Calculations on Mn at the Σ13 (431) symmetric tilt boundary with a [-111] tilt axis in bcc molybdenum (boundary loaded with 0.99 solute atoms per nm²) with DFT (PBEsol) (remark: the same calculation in r2SCAN missed its lab check) yield a most negative segregation energy among the sites, from the most stable site in bulk Mo (negative = attractive) of -0.74 eV.

Calculations on a defect pair of an yttrium atom occupying a hafnium lattice site and a niobium atom occupying a hafnium lattice site in monoclinic HfO2 in P21/c (ground-state structure at each charge state q) with HSEsol (remark: not checked against measurements) yield an Ω_rel for q = -1 with EF at the valence-band maximum of 6.4 Å^3 and a ΔV_rel (q = -1, EF = EC) of 4.6 Å^3.

With r2SCAN+rVV10 on rev-vdW-DF2 geometries, we obtain for an ordered monolayer of the thiol C6H6S (R-SH → RS* + H*, R = phenyl, H* on a surface anion) on bare (1-102) surface of α-Al2O3 (2-molecule cell, 2.74 molecules/nm²) (remark: not checked against measurements) an energy of reaction per attached molecule starting from the unfunctionalised substrate and the gas (negative if downhill) of -2.00 eV.

Calculations on the reaction Ir(MeCp)(chd)* → Ir(cyclo[CH2CHCHCHCHCH])(MeCp)* + H* on Ir(111) precovered with 5.6 CO per nm² (1.61 nm² cell, chd: 1,3-cyclohexadiene) with rev-vdW-DF2 (remark: this method missed its lab check on clean surfaces' barriers; it binds differently on the clean surface) yield a transition-state energy relative to that on the clean surface, both referenced to the gas phase of -0.19 eV.

Calculations on a Si atom (bonded to 3 Cl and Si; one of 2 alike) of intact adsorbed Si2Cl6 on bare anatase TiO2(101) (coverage 0.86 per nm²) with PBEsol ΔSCF on r2SCAN+rVV10 geometries (remark: not checked against measurements; at best metastable, as a reacted form is lower) yield a Si 2p3/2 core-level shift (CLS) from the line of Si with bonds to 3 Cl and to Si in gas-phase Si2Cl6 of -0.48 eV.

With RPBE on rescaled rev-vdW-DF2 geometries, we obtain for an interstitial H atom beneath the θ-CuAl2(001) surface with Al termination (1.4 H/nm², most stable site at depth ≤ 2.15 Å) (remark: the same calculation in rev-vdW-DF2 missed its lab check on pure metals) a reaction energy ΔE for 1/2 H2(g) → absorbed H (ΔE < 0 exothermic) of 0.59 eV and a ΔE relative to on-surface H of 0.56 eV.

Calculations on gaseous Y(NH2)(OiPr)2 (name: amidodiisopropoxoyttrium) with ωB97M-V//ωB97X-D3(BJ) (remark: not checked against measurements) yield an ionization energy without geometry relaxation of 8.69 eV, an ionization energy (adiabatic) of 7.94 eV, a vertical electron affinity EA_v of 0.05 eV, an EA (adiabatic) of 0.30 eV and an anion vertical electron detachment energy (VEDE) of 0.50 eV.

With hybrid DFT (HSE06), we obtain for a defect pair of a cadmium atom occupying a gallium lattice site and a calcium atom occupying a gallium lattice site in wurtzite GaN (ground-state structure at each charge state q) (remark: the spin is unsure; a charge isn't stable at this strain; not checked against measurements) a (+1/0) charge transition level above the VBM at +2% biaxial strain in the (001) plane of -0.018 eV.

With ωB97M-V/C-PCM//B3LYP-D4, we obtain for the aqueous cleavage of the Ge-H bond of GeH2(GeH3)-H (a cluster model of germanium) by F⁻ with NH4⁺ (3 additional explicit water molecules, 1 M preassociated etchant, direct pathway without adduct formation) (remark: this method missed its lab check) a ΔG of the reactant complex vs. separated reactants (25 °C) of 42.9 kJ mol⁻¹, a transition-state Gibbs energy with respect to the separated reactants at 25 °C (Ge-F bond forming, Ge-H bond breaking, hydrogen transfer) of 153.8 kJ mol⁻¹ and a G_rel of the product complex (25 °C, reference: infinitely separated reactants) of 43.3 kJ mol⁻¹.

With PBE0-D3(BJ)/SMD//B3LYP-D4, we obtain for the aqueous cleavage of the Si-Cl bond of Si(SiH3)3-Cl (a cluster model of silicon after a halogen's etch) by water (no further explicit waters, etchant at 1 mol/L, direct path with no adduct) (remark: this method missed its lab check) a largest free energy barrier at 25 °C measured from the reactants or any preceding minimum of 107.0 kJ mol⁻¹ and a decadic logarithm of the Eyring–Polanyi rate per bond in s⁻¹ at 25 °C in neat water of -5.9.

With HSE06 on r2SCAN geometries, we obtain for a Zn atom (bonded to 4 O at 1.91 to 2.10 Å) in In-Zn-O in the amorphous phase (In:Zn at. ratio 1:1) (pristine structure from quench run 7) (remark: such values missed their lab check; a learned potential made the glass) a ⁶⁷Zn C_Q of 25.4 MHz.

Calculations on the reaction Sn-O + NH3 → Sn-NH2 + H-O of one molecule with one Sn-O bond in non-crystalline ZnSnO3 (one typical site: 2.03 Å bond, attacked Sn with 6 O neighbors, leaving O with 1 Zn and 2 Sn neighbors, angles to the bond 106° and 128°) with PBE0-D3(BJ) on r2SCAN+rVV10 geometries (remark: not checked against measurements; a learned potential made the glass; other bonds change too; the search is unsure in glasses with a metal; the energy may include a settling of the glass) yield an energy of the pre-reaction complex relative to the gas-phase molecule and the bare glass of 1.32 eV.

With r2SCAN ΔSCF, we obtain for an In atom (with a share of the trapped electrons; neighbours O at 2.11, 2.23, 2.24, 2.25 and 2.41 Å; nearest metal In at 2.93 Å; 1.97 Å from the defect) at an O vacancy (charge 0; the missing O was bonded to 2 In and 1 Ga; nearest metals In at 1.5 Å, In at 2.0 Å, Ga at 2.1 Å, Ga at 3.2 Å and Zn at 3.4 Å) in amorphous mixed oxide of indium, gallium and zinc in the atomic proportions 2:1:2 (remark: not checked against measurements; a learned potential made the glass) a ΔEB(In 3d) with respect to the pristine-film In average of -0.44 eV.

With DFT (r2SCAN), we obtain for a phosphorus interstitial in tetragonal TiAl3 in I4/mmm (minimum-energy P site, neighbors: 5 Al and 4 Ti, Al dislodged from host lattice sites, PH3 precursor giving off H2) (remark: not checked against measurements) a dissolution energy neglecting zero-point vibrations of 1.44 eV and a solution energy E_sol including zero-point energy of 1.26 eV.

Calculations on HCN* → CH* + N* on Si-terminated NbSi2(10-12) with 3.9 Si/nm² preadsorbed (simulation cell of 1.53 nm² in the surface plane) with optB88-vdW//rev-vdW-DF2 (remark: not checked against measurements; the surface itself rearranges; an adsorbed state may be short-lived; the search may have missed a lower arrangement of the layer) yield a ΔrE for separately adsorbed species of -1.02 eV.

With r2SCAN+rVV10, we obtain for perovskite BaTiO3 with 1 Al and 1 Nb both substituting for Ti per 8 formula units (lowest-energy arrangement identified, zero stress, space group Cm (No. 8)) (remark: not checked against measurements) an average Al bond length of 1.999 Å, a shortest Al bond length of 1.986 Å, an effective coordination number of Al of 6, a maximum Al displacement from the ideal position of 0.05 Å and a maximum O displacement from the ideal position of 0.05 Å.

With HSE06-D3(BJ)//r2SCAN+rVV10, we obtain for a neutral Sb atom on P's site in InP(110) clean surface (1.47 nm² slab cell) (remark: r2SCAN+rVV10 missed its lab check) a segregation energy from the 6th layer to the outermost layer, negative when segregation is favoured of -0.60 eV, a segregation energy from the 6th to the 2nd atomic layer, negative if favorable of -0.06 eV, a segregation energy from the sixth atomic layer to the third atomic layer, negative if favourable of -0.12 eV and a segregation energy to the 4th atomic layer from the 6th (negative = energetically favored) of -0.02 eV.

With HSE06 + transition-state theory with a kT/h prefactor, we obtain for O-vacancy defect near the interface between HfSiO4 and Si(001) (7.1 Å into the amorphous HfSiO4 from interface 1, the upper (001) face of Si against HfSiO4, total charge +1, reaction: H in the O vacancy → the vacancy + H on a nearby anion) (remark: one path at one site in one model; the products have a lower arrangement; not checked against measurements) a base-10 logarithm of the reverse rate constant (s⁻¹) including zero-point energy at 125 °C of 9.1 and a base-10 logarithm of the reverse rate constant (s⁻¹) including zero-point energy at 400 °C of 10.9.

With hybrid DFT (HSE06), we obtain for a defect pair of a sulfur atom occupying a carbon lattice site and a germanium atom occupying a silicon lattice site in 4H-SiC in P63mc (at h-C and h-Si lattice sites, total magnetization 1 μB for q = +1 and 0 μB for q = 0) (remark: the pair isn't bound at some charges; such barriers missed their lab check, and real ones can be far lower) a nonradiative electron capture barrier in the Marcus approximation, charge state +1 before capture of 0.00 eV and a classical hole capture barrier at charge 0 from the configuration coordinate diagram of 2.26 eV.

Calculations on an N vacancy with added O near the interface of Al2SiO5 on GaN(0001) (1.5 Å into the GaN from interface 1, the Ga face, (0001), of GaN against Al2SiO5) with hybrid DFT (HSE06) (remark: one site in one model) yield a total spin magnetization in charge state -1 of 0.00 μB, a minimum bond length at the O atom (O–Ga bond), charge state -1 of 1.837 Å and an intrinsic atomic orbital charge, O atom, q = -1 of -0.77 e.

With PBEsol on HSE06 geometries, we obtain for Hf on La's site next to interstitial O in hexagonal La2O3 in P-3m1 (charge +2, spin 1/2, about C1 symmetry, nucleus: La with 7 O at 2.32 to 2.73 Å, 2.65 Å from the atom with the most spin) a net spin within the atom's Voronoi cell of 0.010 electrons.

With rev-vdW-DF2, we obtain for surface reaction Ti(C6H6)2* → Ti(C6H6)* + C6H6* over Si-terminated C54-phase TiSi2(111) pre-covered by 8.8 Si atoms per square nanometre (simulation cell of 1.82 nm² in the surface plane) (remark: this method missed its lab check on clean surfaces' barriers; the search may have missed a lower arrangement of the layer; DFT didn't follow the whole path; the clean surface's value is doubtful) a transition-state energy relative to that on the clean surface, both referenced to the gas phase of -0.80 eV.

With hybrid DFT (HSE06), we obtain for V_Si near the interface of SiO2 on strain-relaxed Si0.25Ge0.75(001) (1.0 Å into the Si0.25Ge0.75 from interface 1, at a site bonded to 1 Ge + 1 O + 2 Si) (remark: one site in one model; its rebonding leaves an atom further out short of a bond; this method missed its lab check) an isotropic 73Ge hyperfine splitting constant of the atom bearing the most spin density, in the +1 charge state of -90.4 MHz.

With binary-encounter-Bethe (BEB) theory on G0W0 levels//ωB97X-D3(BJ), we obtain for gaseous MoOCl(NEtMe) (name: chloro(ethylmethylamido)oxomolybdenum) (remark: not checked against measurements; a ground state's spin is unsure) a total electron-impact ionization cross section at 50 eV of 20.1 Å², a total electron-impact ionization cross section at 70 eV of 21.3 Å², a total electron-impact ionization cross section at 100 eV of 20.8 Å², a total electron-impact ionization cross section at 200 eV of 16.6 Å², a total electron-impact ionization cross section at 500 eV of 9.80 Å² and a total electron-impact ionization cross section at 1000 eV of 5.96 Å².

With DFT (r2SCAN), we obtain for the recoil ejection of H from the surface of GaAs(100)-(2×2), ending in As dimers with one H each (T = 0 K, cell area A = 1.28 nm², outward recoil ⊥ surface, outermost H bound to 1 surface As) (remark: not checked against measurements) an energy to remove a neutral H atom to infinity without relaxation of 3.11 eV.

Calculations on the aqueous oxidation of the Si-H bond of SiH(SiH3)F-H (a cluster model of silicon) by H2O2 (3 further explicit waters, etchant at 1 mol/L, multistep oxidation) with LC-ωPBE-D3(BJ)/SMD//B3LYP-D4 (remark: this method missed its lab check; in ωB97M-V/SMD it lies below a neighboring minimum, so is no barrier from that side) yield a ΔG‡(TS1) vs. separated reactants (Si–O formation + H transfer, 25 °C) of 32.8 kJ mol⁻¹.

Calculations on the reaction O-GaEt2* + OH → O-GaEt(OH)* + Et (ligand's substitution by a radical; following O-H* + GaEt3 → O-GaEt2* + C2H6; the grafted Ga is bonded to one O and one OH of the surface) on β-Ga2O3(010), hydroxylated, terminal OH 5.8 nm⁻², bridging OH 5.8 nm⁻² (1.37 nm² slab cell) with r2SCAN+rVV10 (remark: not checked against measurements; no saddle was found; the path ends above the lowest product, and the step's own rise may be far lower) yield an overall reaction barrier, maximum energy rise from any state to a subsequent state, including product desorption of 0.38 eV.

With PBEsol on rescaled r2SCAN geometries, we obtain for B trapped at a vacancy of Mo in Mo2C in Pbcn (remark: not checked against measurements) a log10 of the vacancy concentration per host atom required to trap 50% of the B at 100 °C of -13.6, a log10 of the vacancy concentration per host atom required to trap 50% of the B at 400 °C of -7.9 and a log10 of the vacancy concentration per host atom required to trap 50% of the B at 800 °C of -5.2.

Calculations on Ru on Al's site in Al4Sb3As in P-43m (an ordered alloy) with r2SCAN+rVV10 with HSE06 band edges (remark: spin-orbit coupling matters here, and is left out; less sure for a partly filled d or f shell) yield a (1+/0) defect level above the top of the valence band of 0.58 eV, a (1+/0) defect level below the bottom of the conduction band of 0.84 eV, a (0/1-) defect level above the top of the valence band of 1.21 eV and a (0/1-) defect level below the bottom of the conduction band of 0.21 eV.

Calculations on a Ga atom (bonded to 4 O; 2.45 Å from the defect) at an O vacancy holding one H (charge -1; as H on metal; the missing O was bonded to 2 In and 1 Ga; nearest metals In at 1.9 Å, Ga at 1.9 Å, In at 2.4 Å, Zn at 2.6 Å and Zn at 3.3 Å) in amorphous In-Ga-Zn oxide (In:Ga:Zn = 2:1:3) with HSE06 on r2SCAN geometries (remark: such values missed their lab check; a learned potential made the glass; it may ionize in a larger cell; metals trap two of the electrons, and in HSE06 such forms are almost never as stable as charge +1) yield a NQCC C_Q for Ga-71 of 14.7 MHz.

Calculations on the reaction SiH2Cl2* → SiH2Cl* + Cl* on Si-terminated PtSi(011) (axes b < a < c) precovered with 6.3 Cl per nm² (1.58 nm² cell) with harmonic transition-state theory on optB88-vdW//rev-vdW-DF2 (remark: the same calculation in rev-vdW-DF2 missed its lab check on clean surfaces' barriers; the barrier may be too high, as the path starts above the reactants' lowest state; the surface itself rearranges; the layer rearranges into a higher form than its reference, and a lower one may exist) yield a common logarithm of the reaction probability per surface collision from the gas phase at 300 °C, layer blocking not included of -21.2.

Calculations on a tantalum atom occupying an aluminum lattice site in zinc-blende AlAs in F-43m (+2 charge state, 1 × 10²⁰ defects per cm³, excluding phonon scattering by free carriers) with r2SCAN + T-matrix and Boltzmann transport (remark: this method missed its lab check on dopants that give free carriers; the defect's scattering is probably a little low) yield a lattice thermal conductivity (T = 300 K, boundary mean free path Λb = 20 nm) of 6.19 W/m-K, a lattice thermal conductivity (T = 300 K, boundary mean free path Λb = 100 nm) of 11.3 W/m-K and a lattice thermal conductivity (T = 300 K, boundary mean free path Λb = 1000 nm) of 17.2 W/m-K.